Calculated properties

Within GW (G0W0@HSE06), an O atom occupying a F lattice site (next to 8 F, 1 La, 1 Na and 2 Sr) in NaSrLaF₆ in P3 (5.56% O substitution) is found to have a calculated gap between filled and empty levels of 6.258 eV.
Ca₃GeN₃ in R3̄ was studied in DFT (PBEsol), where its calculated gap between filled and empty levels equals 0.600 eV.